r2SCAN gives Ti6Ni7Zn16 intermetallic (Fm-3m) a volume of 13.6 Å³ per atom.
HSE06 predicts that LaVP2O8 (C2/m) has a calculated least direct gap of 3.26 eV.
r2SCAN+rVV10 gives C9H11N3O2S (P-1) a calculated least direct gap of 2.58 eV.
r2SCAN gives CaMn6Ge6 (P6/mmm) a states at the Fermi level of 0.39 per eV per atom.
r2SCAN gives Sr2Rh5Cu12 intermetallic (R-3m) a volume of 14.8 Å³ per atom.
r2SCAN gives CaLaSi3 (Cmcm) a states at the Fermi level per eV per atom of its element (Ca 3d) of 0.43, a states at the Fermi level per eV per atom of its element (La 5d) of 0.46, a states at the Fermi level per eV per atom of its element (La 4f) of 0.17 and a states at the Fermi level per eV per atom of its element (Si 3p) of 0.24.
r2SCAN predicts that ZrSn2 (P6222) has an energy of formation of -0.43 eV per atom.
r2SCAN predicts that Ta2PdPt9 intermetallic (P4/mmm) has a unscreened plasma energy of free electrons of 3.61 eV, a least unscreened plasma energy over polarisations of 2.45 eV, a sunlight absorbed by an opaque piece of 38 %, a daylight through a 10 nm film of 12 %, a width of hyperbolic range of 0.00 eV and a mean interband ε2 from 800 to 2500 nm of 44.
r2SCAN predicts that NaPuO2(CO3) (P63/mmc) has an electron mass (in the ab plane) of 6.5 m_e.
r2SCAN+rVV10 predicts that scandium tin telluride (Sc2SnTe) (I41/amd) has an absorption of a small sphere in water (400 to 700 nm) of 15 μm²/μm³ and an absorption of a small sphere in water (700 to 1350 nm) of 5.8 μm²/μm³.
r2SCAN gives CuAu6 (R-3m) a mean Bader basin volume (Cu) of 11.7 Å³ and a mean Bader basin volume (Au) of 17.7 Å³.
r2SCAN gives Mo5CrGa2 intermetallic (P-4m2) a wavelength (dip in reflectance) of 400 nm and a reflectance (dip in reflectance) of 56 %.